First-principles data

MgCdGeSiO6 in R3, No. 146, biaxial ε∥ = -1.5%, (0001) plane by r²SCAN → me* 0.34 m_0
iron sulfarsenide in P21/c, No. 14, biaxial ε∥ = -1.5%, (100) plane by LDA (remark: doubtful) → me* 2.62 m_0
Na6S2O8FCl in Fm-3m by MS2 → me* 0.54 m_0
LiAgNb2O6 in R3, No. 146, biaxial ε∥ = +2.4%, (0001) plane by GGA-PBE (remark: doubtful) → me* 2.05 m_0